rhombohedral GaInO3 (space group No. 161), uniaxially strained by +4.5% along [0001] by PBE+D3 (remark: doubtful) → directional harmonic mean hole mass ⟨1/mh*⟩⁻¹ 1.396 m_e